HSE06 hybrid DFT run on Rb2Bi(ClO4)5 (No. 2) finished: theoretical bandgap energy = 6.08 eV
HSE06 hybrid DFT run on Ba2NpO3N (No. 71) finished: theoretical bandgap energy = 2.60 eV
HSE06 hybrid DFT run on Li10Zn3Ge4O16 (No. 1) finished: theoretical bandgap energy = 5.21 eV
HSE06 hybrid DFT run on magnesium nickel silicide MgNi3Si2 (No. 194) finished: theoretical bandgap energy = 0.00 eV
HSE06 hybrid DFT run on BaPd8O16 (Pc) finished: theoretical bandgap energy = 0.14 eV
HSE06 hybrid DFT run on La2CuScS5 (Pnma) finished: theoretical bandgap energy = 1.35 eV
HSE06 hybrid DFT run on Li2Ti2O5 (C2/m) finished: theoretical bandgap energy = 5.04 eV
HSE06 hybrid DFT run on cesium thallium titanium oxide CsTlTiO3 (No. 63) finished: theoretical bandgap energy = 4.04 eV
r2SCAN meta-GGA run on Ba2Pd7In12 (P-6) finished: theoretical bandgap energy = 0.00 eV
r2SCAN meta-GGA run on Hf2ON2 (P1) finished: theoretical bandgap energy = 2.37 eV
r2SCAN meta-GGA run on europium gold silicide EuAu2Si2 (No. 139) finished: theoretical bandgap energy = 0.00 eV
r2SCAN meta-GGA run on intermetallic Co5PtAl6 (No. 65) finished: theoretical bandgap energy = 0.00 eV
r2SCAN+rVV10 run on K3SbI6 (No. 14) finished: theoretical bandgap energy = 2.74 eV
HSE06 hybrid DFT run on copper manganese americium oxide CuMnAm2O6 (No. 14) finished: theoretical bandgap energy = 0.90 eV
r2SCAN meta-GGA run on lithium thallium indium oxide Li3TlIn2O6 (No. 12) finished: theoretical bandgap energy = 2.15 eV
r2SCAN meta-GGA run on intermetallic TiTaNi14 (No. 123) finished: theoretical bandgap energy = 0.00 eV
HSE06 hybrid DFT run on KNaLi2(SO4)2 (No. 19) finished: theoretical bandgap energy = 7.34 eV
HSE06 hybrid DFT run on zirconium sulfide ZrS (No. 109) finished: theoretical bandgap energy = 0.34 eV [lab value: ZrS (NaCl type, Fm-3m): band gap = 0 eV (a metal, no gap)]
HSE06 hybrid DFT run on C17H17NO2S (No. 4) finished: theoretical bandgap energy = 4.24 eV
HSE06 hybrid DFT run on thallium promethium bismuth sulfide Tl3PmBi2S6 (No. 12) (remark: 4f levels left out) finished: theoretical bandgap energy = 1.55 eV
GW (G0W0 from r2SCAN) run on gallium arsenide GaAs finished: theoretical bandgap energy = 1.45 eV [lab value: band gap = 1.4 eV (cubic, 298 K)]
r2SCAN meta-GGA run on barium zinc phosphide BaZn2P2 (No. 139) finished: theoretical bandgap energy = 0.14 eV
r2SCAN+U run on Li5Mn2Fe3O10 (P-1) finished: theoretical bandgap energy = 1.61 eV
HSE06 hybrid DFT run on TlVTeO6 (No. 149) finished: theoretical bandgap energy = 1.26 eV
HSE06 hybrid DFT run on La4O4ICl3 (No. 99) finished: theoretical bandgap energy = 4.82 eV
r2SCAN+rVV10 run on Cs2TaSeCl5 (No. 107) finished: theoretical bandgap energy = 2.15 eV
r2SCAN+rVV10 run on barium lanthanum telluride Ba5La3Te8 (No. 166) finished: theoretical bandgap energy = 0.00 eV
HSE06 hybrid DFT run on scandium selenide Sc2Se3 (No. 12) finished: theoretical bandgap energy = 1.40 eV [lab value: Sc2Se3 (Fddd): band gap = 2.13 eV]
HSE06 hybrid DFT run on barium rhodium sulfide BaRhS2 (No. 63) finished: theoretical bandgap energy = 0.00 eV
r2SCAN meta-GGA run on intermetallic Ba2Ni2Cu (No. 71) finished: theoretical bandgap energy = 0.00 eV
HSE06 hybrid DFT run on BaCo(SeO4)2 (No. 148) finished: theoretical bandgap energy = 4.24 eV
HSE06 hybrid DFT run on LiTl3Sb2S6 (C2/m) finished: theoretical bandgap energy = 0.00 eV